crystal; space group; case; functional; remark; result
restructured clean m-HfO2(001) after substituting 2 Br for each of 5.7 O atoms per nm²; -; reaction O(surface) + 2 HBr(g) → 2 Br(surface) + H2O(g), simulation cell with a 1.05 nm² cross-section parallel to the surface; RPBE//r2SCAN+rVV10; "not checked against measurements; a rebuilt layer, which a real surface needn't reach"; "mean reaction energy between zero coverage and this coverage -0.49 eV; avg. reaction energy, initial coverage 2.8 nm⁻², final coverage as stated -0.06 eV"
Si-H scission by HF2⁻ (aq., Si(OSiH3)2(SiH3)-H cluster for native Si oxide); -; 3 additional explicit water molecules, 1 M etchant, associative mechanism; ωB97M-V/SMD//B3LYP-D4; this method missed its lab check; electronic energy of the product complex relative to the isolated reactants -144.1 kJ mol⁻¹
AlCl2 adsorbed on Al-terminated Al3Ta(110); -; -; rev-vdW-DF2; -; "nearest-neighbour Al_ads–Ta_surf distance 2.61 angstrom; minimum Al(ads)-Al(surf) bond distance 2.91 angstrom; nearest-neighbour Cl_ads–Al_surf distance 2.59 angstrom; longest Al-Cl bond length in the adsorbate 2.24 angstrom"
gas-phase reaction Zr(CH3)2Cp2 → Zr(CH3)2Cp + Cp; -; -; a collision-limit estimate on ωB97M-V//PBE0-D3(BJ) with Lindemann falloff; not checked against measurements; log10 of an upper bound on the rate constant in s⁻¹ at 300 °C, in 100 Pa of N2 -17.2
SiI2/Mo3Si(110) (Si-terminated); -; -; detailed balance with unit sticking on optB88-vdW//rev-vdW-DF2; "the same calculation in rev-vdW-DF2 missed its lab check on binding energies; some starts fell apart, so it may be short-lived"; "base-10 logarithm of the desorption rate constant in s⁻¹ at 200 °C -12.9; base-10 logarithm of the desorption rate constant in s⁻¹ at 300 °C -7.7; base-10 logarithm of the desorption rate constant in s⁻¹ at 400 °C -4.1"
hydrogen outdiffusion at the rhodium (111) surface; -; 1.8 at./nm² of H, subsurface-to-surface migration between the most stable sites, starting depth up to 2.15 Å; r2SCAN+rVV10 on rescaled rev-vdW-DF2 geometries; the slab may have a lower magnetic state; effective barrier for the overall process, ZPE not included 0.02 eV
surface reaction Al(CH2CHCH2)(CH3)_ads → Al(CH2CHCH2)_ads + CH3_ads at the Al/Ni-terminated (110) surface of NiAl; -; -; optB88-vdW//rev-vdW-DF2; the same calculation in rev-vdW-DF2 missed its lab check; forward activation barrier from the adsorbed reactant 0.70 eV
Ta4N5; I4/m; Co dissolved, element-rich limits at μ_i = μ_i(pure element) or where a vacancy formation energy reaches zero, other compounds neglected; PBEsol on r2SCAN geometries; "not checked against measurements; this route is in doubt"; "equilibrium activation energy for diffusion by the interstitial mechanism, relative to its most stable site (Ta-rich limit) 5.58 eV; equilibrium activation energy for diffusion by the interstitial mechanism, relative to its most stable site (N-rich limit) 5.93 eV"
silanol-terminated alpha-cristobalite SiO2 (101) surface, 4.9 OH nm⁻², all single silanols; -; "etch step (*NH)3SiF + HF(g) → (*NH)2SiF2 + *NH2 (HF breaking the Si-N back bond; NH in place of three of the site's O neighbours), simulation cell with a 1.63 nm² cross-section parallel to the surface"; transition-state theory on ωB97M-V//r2SCAN+rVV10 with a CCSD(T) cluster correction; r2SCAN+rVV10 missed its lab check on barriers; "log10 of the rate per vacant site in s⁻¹ for barrier crossing from the gas phase, 1 Torr and 25 °C -8.8; log10 of the rate per vacant site in s⁻¹ for barrier crossing from the gas phase, 1 Torr and 250 °C -4.1; log10 of the rate per vacant site in s⁻¹ for barrier crossing from the gas phase, 1 Torr and 600 °C -1.6; base-10 logarithm of the forward rate constant in s⁻¹ at 25 °C, with the adsorbed state as the initial state -8.5; base-10 logarithm of the forward rate constant in s⁻¹ at 250 °C, with the adsorbed state as the initial state 0.3; base-10 logarithm of the forward rate constant in s⁻¹ at 600 °C, with the adsorbed state as the initial state 4.9"
reaction MoOF(g) + e⁻ → MoO⁻(g) + F(g); -; -; r2SCAN-D4//ωB97X-D3(BJ); "not checked against measurements; a ground state's spin is unsure"; thermodynamic threshold energy at 0 K 5.12 eV
gas-phase reaction SiHF3 → SiHF2 + F; -; -; PBE0-D3(BJ); -; "BDE at 298 K 652.8 kJ mol⁻¹; molar reaction entropy Δ_rS_m at 298 K and 1 bar 153 J/(mol K)"
aqueous cleavage of the Ge-Si bond of Ge(OSiH3)2(SiH3)-SiH3 (a cluster model of SiGe under its native oxide) by F⁻; -; 3 additional explicit water molecules, 1 M etchant, associative mechanism; r2SCAN-D4/SMD//B3LYP-D4; this method missed its lab check; "Gibbs energy change ΔG for forming the prereaction complex from the separated reactants at 25 °C 8.9 kJ mol⁻¹; free energy of intermediate 1 (adduct) at 25 °C with respect to the separated reactants 14.1 kJ mol⁻¹; Gibbs energy of the second transition state relative to the separated reactants (Ge-O forms and Ge-Si breaks, 25 °C) 132.1 kJ/mol; Gibbs free energy of the second intermediate (bond cleaved, new group on the central atom) relative to the separated reactants at 25 °C 119.1 kJ mol⁻¹; free energy of the product complex with respect to the isolated reactants at 25 °C -13.3 kJ mol⁻¹"
IGZO; P2/m; chromium at the gallium position (Cr_Ga), Ga and Zn ordered in rows, charge +1, spin 1, about Cs symmetry, nucleus: O with 1 Cr at 1.90 Å and 3 In at 2.23 to 2.27 Å, 1.9 Å from the atom with the most spin; r2SCAN on HSE06 geometries; -; "¹⁷O quadrupole coupling constant -1.81 MHz; N↑ − N↓ in the atom's Voronoi cell 0.033 electrons"
process HCO(g) + e⁻ → CO(g) + H⁺(g) + 2e⁻; -; -; PBE0-D3(BJ)//ωB97X-D3(BJ); not checked against measurements; thermodynamic threshold energy at 0 K 14.50 eV
polar orthorhombic (Pca21) ZrO2 with Gd on 12.5% of the cation sites, Ge on 6.25% of the cation sites and compensating vacancies on 3.12% of the O sites; -; stress-free, one quasi-random Zr26Gd4Ge2O62 cell, single domain, axis 1 the long one and 3 along the polarization as counted from fluorite; DFT (r2SCAN); "not checked against measurements; the polar phase is strongly distorted"; "e31 piezoelectric coefficient 0.97 C/m²; e32 piezoelectric coefficient -0.62 C/m²; e15 piezoelectric coefficient 0.09 C/m²; e24 piezoelectric coefficient 0.83 C/m²"
hydroxylated MgO(111), with 13.1 bridging OH per nm²; -; loss peak (mostly the O-H stretch of OH bonded to three Mg) in the infrared difference spectrum (after less before, reacting groups only, field normal to the surface, 20 cm-1 line width) of the step O-H* + SiMe3(NMe2) → O-SiMe3* + HNMe2, cell covering 0.9 square nanometres; r2SCAN+rVV10; "such values missed their lab check in r2SCAN+rVV10; the product may have lower forms"; vibrational frequency in the harmonic approximation 3901 1/cm